First-principles data

NiTa2O6 (space group #60); r2SCAN+U; lowest optical vibration at Γ: 63 cm⁻¹
TlCoPO4 (space group #4); r2SCAN+U (remark: the magnetic order is undecided); largest atomic moment: 2.52 μB; magnetisation: 0.00 T; lead of parallel spins over the best other order: -1 meV per magnetic atom
LaCuAs2 (space group #129); DFT-r2SCAN; energy of formation: -0.99 eV per atom
Hf4InSnC2 (space group #187); DFT-r2SCAN; computed band gap: 0.00 eV
Ba3Sr2In2Se6 (space group #166); DFT-HSE06; computed least direct gap: 2.09 eV
K2Au2Zn (space group I4/mmm); DFT-r2SCAN; volume: 31.4 Å³ per atom
Bi9Sb4As3 (space group #166); r2SCAN+rVV10; density: 8.97 g/cm³; energy above competing phases: 83 meV/atom; cohesive energy: 2.65 eV/atom; states at Fermi level: 0.21 per eV per atom
B22P3S4 (space group P-3m1); r2SCAN, of the electrons alone, at long wavelengths; refractive index: 2.498; birefringence: 0.342
beta-B2O3; DFT-r2SCAN; electronic permittivity: 2.89; lowest optical vibration at Γ: 289 cm⁻¹; highest vibration at Γ, with the longitudinal shift: 1537 cm⁻¹; mean frequency of the polar vibrations: 828 cm⁻¹
Ta2NbNi2RuB4 (space group #25); DFT-PBEsol; bulk modulus: 290 GPa
MgWMoN4 (space group #160), (11-20) surface plane; DFT-r2SCAN; work function: 3.67 eV
In2TeO6 (space group #149), (0001) surface plane; DFT-r2SCAN (remark: may be polar); surface energy: 2.03 J/m²
Sc2Cd2O (space group #129), (104) surface plane; r2SCAN+rVV10; surface energy: 1.16 J/m²
SbTe2 (space group #164), (10-10) surface plane; r2SCAN+rVV10; surface energy: 0.26 J/m²
Rb2WO3(TeO3) (space group #198); DFT-HSE06; computed band gap: 4.80 eV
Li2MgGa (space group F-43m); DFT-PBEsol; bulk modulus: 36 GPa
Ca2HfTaO6 (space group P21/c); DFT-r2SCAN; shear modulus: 73 GPa; Young's modulus: 193 GPa
Sn3Te2Se (space group Pnma); r2SCAN+rVV10; density: 6.24 g/cm³; cohesive energy: 3.35 eV/atom
BaHfP2 (space group #122); HSEsol; electronic permittivity: 8.50; lowest optical vibration at Γ: 64 cm⁻¹; highest vibration at Γ, with the longitudinal shift: 404 cm⁻¹
GaSb; DFT-r2SCAN; electronic permittivity by r2SCAN: 15.16 [experiment: electronic permittivity = 14.4 (table mostly at 300 K)]
Ta2MoTcNi2B4 (space group #25); DFT-r2SCAN; bulk modulus: 303 GPa
B2 MgAg, (111) surface plane; DFT-r2SCAN; work function: 3.78 eV
Mg4Nb2WO12 (space group #148); DFT-r2SCAN; electronic permittivity: 4.66; lowest optical vibration at Γ: 144 cm⁻¹; highest vibration at Γ, with the longitudinal shift: 868 cm⁻¹
Ba2LaAs2Cl (space group #164); DFT-HSE06; computed least direct gap: 1.33 eV; density: 4.86 g/cm³; energy above competing phases: 22 meV/atom
Hg3SeS2 (space group C2), carriers: holes, per-atom: 0.05; DFT-r2SCAN; superconducting temperature with 0.05 holes per atom in r2SCAN: 0.0 K; superconducting temperature by anisotropic theory with 0.05 holes per atom in r2SCAN: 0.0 K; electron-phonon coupling λ with 0.05 holes per atom in r2SCAN: 0.18; logarithmic mean energy of the phonons that couple with 0.05 holes per atom in r2SCAN: 5.2 meV
CdIn7Ga2ON9 (space group #26); DFT-r2SCAN; bulk modulus: 145 GPa
Hg2WO4 (space group #7); r2SCAN with independent particles and HSE06's gap, where absorption reaches 1 per μm (remark: by direct transitions alone, 0.55 eV above the indirect gap); photon energy at which absorption reaches 1 per μm: 3.46 eV
CuPd2O3 (space group #66), temperature: 300; r2SCAN+U; share of the heat-carrying phonons' scattering that is by four-phonon collisions at 300 K by the Boltzmann equation in r2SCAN+U: 10.3 %; free path beyond which half of the heat is carried at 300 K by the Boltzmann equation in r2SCAN+U: 184.2 nm; rise in the lattice thermal conductivity in r2SCAN+U at 300 K with one isotope of each element: 7.0 %
InSb; DFT-HSE06; computed band gap: 0.37 eV [experiment: band gap = 0.17 eV (ZnS type, 298 K)]
CmTiMoO6 (space group Pna21); HSE06, on the structure from r2SCAN+U; electronic permittivity: 5.63
Al2Si7C7N2 (space group #31); HSE06 with spin-orbit coupling where it matters, over all directions; mean electron mass: 0.33 electron masses
PbSc3Te6 (space group #148), (01-18) surface plane; DFT-r2SCAN; surface energy: 0.30 J/m²